- beta-trisilicon tetranitride (P6_3/m, hexagonal), Se substitutional on N, charge -3, on the N site with 3 Si at 1.73 to 1.74 Å, atom: Se with 5 Si at 2.30 to 2.90 Å and 6 N at 2.67 to 2.93 Å, part of the defect: DFT (r2SCAN) ground-state partial charge on selenium from Bader analysis -1.25 e
- Ru (ruthenium metal) (Fm-3m, cubic), substitutional Se solute on the Ru site at a coherent (111) twin boundary: DFT (r2SCAN) Q_Bader(Se), site nearest the fault plane -0.36 e, nearest-neighbour distance of Se at the site closest to the fault plane 2.702 angstrom, Bader charge on Se in the bulk-like region far from the fault -0.38 e, shortest interatomic distance to Se at a site far from the fault 2.745 angstrom, ΔV_rel at a site remote from the fault plane 3.3 Å3
- 2H-WSe2 (P63/mmc), vacancy of W next to a vacancy of W, 2H polytype, at the measured lattice, charge 0, atom: Se with 2 W at 2.47 to 2.54 Å, 2.5 Å from the defect: DFT (r2SCAN) ground-state partial charge on selenium from Bader analysis -0.52 e, Bader charge difference Δq of Se (defective minus pristine crystal) 0.02 e
- clean NiSi(010) surface (indexed in Pnma with b as the shortest axis), Se atom (bonded to 2 H, and to Ni of the surface) of intact adsorbed H2Se, coverage = 0.89/nm2: r2SCAN on r2SCAN+rVV10 geometries (remark: the thin slab distorts; the surface is metastable, as it has a lower form; at best metastable, as a reacted form is lower) initial-state Bader charge of Se (no core hole) 0.21 e, final-state partial charge on Se from Bader analysis, including the charge of the core hole 0.11 e, Bader electrons gained by the adsorbate upon core-hole creation (overestimates the charge transfer) 0.70